DFT results

We ran HSE06 on an O vacancy with added H near the interface of amorphous HfO2 on amorphous InGaZnO4 (1.0 Å into the amorphous InGaZnO4 from interface 1) (remark: one site in one model; not checked against measurements) and found that its binding energy (positive if bound) relative to a free H atom (charge 0 before and after) is 1.69 eV. We ran r2SCAN-D4//ωB97X-D3(BJ) on the gas-phase dissociative electron attachment e⁻ + AlHPh → AlH⁻ + Ph (remark: not checked against measurements) and found that its thermochemical threshold energy at 0 K is 2.09 eV. We ran transition-state theory on optB88-vdW//r2SCAN+rVV10 on the reaction MoF6 → MoF5* + F* (opening one of the surface's Si-N bonds) on amorphous Si3N4 with 4.3 NH2 and 4.3 NH per 100 Å² of surface (1.16 nm² slab cell, gas phase at 10 Pa) (remark: r2SCAN+rVV10 missed its lab check on sticking probabilities; its edge-sharing tetrahedra may be unusually reactive; one patch of a glass that a learned potential made; the slab has a lower form; with estimated vibrations) and found that its Arrhenius activation energy of the reaction from the adsorbed state (250 °C) is 0.51 eV, its log10 of the rate constant of the reaction from the adsorbed state in s⁻¹ (250 °C) is 8.1, its log10 of the reverse rate constant in s⁻¹ (250 °C) is 0.5 and its log10 of the forward rate per site in s⁻¹, ignoring the reverse reaction (250 °C) is 4.0. When the reaction Ru(Me-amd)2(CO)* → Ru(Me-amd)2* + CO* on Al-terminated RuAl(100) (Me-amd: N,N'-dimethylacetamidinate) is calculated with RPBE//rev-vdW-DF2, the activation barrier from the adsorbed reactant is 1.80 eV. When an O atom (bonded to 3 In and 1 Ga; 2.88 Å from the defect) at an O vacancy (charge +2; the missing O was bonded to 3 In and 1 Ga; nearest metals Ga at 2.2 Å, In at 2.2 Å, In at 2.3 Å, In at 2.6 Å and Ga at 3.4 Å) in amorphous InGaZnO4 (a-InGaZnO4) is calculated with HSE06 on r2SCAN geometries (remark: such values missed their lab check; a learned potential made the glass), the quadrupole coupling C_Q of ¹⁷O is 3.07 MHz. We ran HSE06 on r2SCAN geometries on a Zn atom (neighbours O at 1.89, 1.99 and 2.00 Å; nearest metal Zn at 2.85 Å; 2.96 Å from the defect) at an O vacancy (charge +1; the missing O was bonded to 2 Ga and 1 Zn; nearest metals Ga at 1.7 Å, Ga at 2.9 Å, Zn at 3.0 Å, Ga at 3.0 Å and Ga at 3.7 Å) in amorphous Ga-Zn oxide (Ga:Zn = 1:1) (remark: a learned potential made the glass; this form is never the stable one in HSE06) and found that its net s spin on the atom (in its PAW sphere) is 0.001 electrons, its net p spin on the atom (in its PAW sphere) is 0.000 electrons and its net d spin on the atom (in its PAW sphere) is 0.001 electrons. We ran ωB97M-V//PBE0-D3(BJ) on the gas-phase reaction Mo(PF3)6 → Mo(PF3)5 + PF3 (remark: this method missed its lab check) and found that its reaction enthalpy at 298 K is 180.4 kJ/mol. When interstitial P at the Σ7 (321)[-111] symmetric tilt grain boundary in bcc W (0.38 nm² of boundary per P atom, tensile test along the boundary normal at T = 0 K, in-plane lattice constants held fixed, 60-site bicrystal, shortest in-plane dimension 5.5 Å, boundary separation 13 Å) is calculated with PBEsol (remark: not checked against measurements; too small to tell from the scatter between runs), the change in the ideal tensile strength from the clean boundary's is -5.5 %.